First-principles data

EV93 predicts that D024 TiPd3 (P63/mmc) (remark: doubtful: the average over energy may be far from the value at the Fermi level itself, and can even change the other way) has a density of states within about 0.4 eV of the Fermi level of 0.504 states/eV per atom. hybrid DFT (HSE06) gives the (1 0 0) face of Cs2TlVSe4 (I-42m) (d_slab = 8.4 Å) a mean distance to the nearest neighbour of 2.701 Å, a distance between the film's outermost nuclei of 6.901 Å and a shortest distance between two atoms of 2.250 Å. MEAM (force field) predicts that Ti7Ni6 (R-3m) has a volume of 14.1 Å³/atom. r2SCAN+D3(BJ) gives the (11-20) surface of In3GaAsSb3 (R3m) (6.7 Å film) a calculated smallest direct gap of 0.765 eV.